Calculated properties

VCoNiSi3 in No. 160, uniaxial [0001] strain of +3.6% / r2SCAN / mean transverse strain: -0.827 %
SnPbSTe in No. 160 / PBE / volume: 30.4 Å³/atom
WMo3N4 in No. 164, +2% (0001) biaxial strain / PBE / lattice constant a: 2.914 Å / lattice constant c: 11.33 Å / density: 10.51 g/cm³ / mean distance to the nearest neighbour: 2.185 Å / shortest distance from N to its first shell of neighbours: 2.164 Å / longest distance from N to its first shell of neighbours: 2.225 Å
AgPbF6 in P-1, on the lattice of AgSnF6 / PBE / density of states within about 0.2 eV of the Fermi level: 0.558 states/eV per atom